bare RuAl(110) surface, surface Ru atom (bonded to H, 6 Al and 4 Ru, and to 2 C of the adsorbate; 0.2 Å above the adsorbate-free surface's top heavy atom) beside reacted ZnEt2 (split into C2H5Zn (on Ru) and C2H5 (on Ru)), coverage = 1.00/nm2 by r2SCAN ΔSCF on r2SCAN+rVV10 geometries (remark: its lab check passed, but had no case like this; other products may be lower) -> Ru 3d5/2 CLS relative to the substrate component 0.48 eV, initial-state Ru 3d5/2 chemical shift referenced to the substrate signal 0.53 eV, final-state (screening) contribution to the Ru 3d5/2 binding energy shift from the substrate line -0.05 eV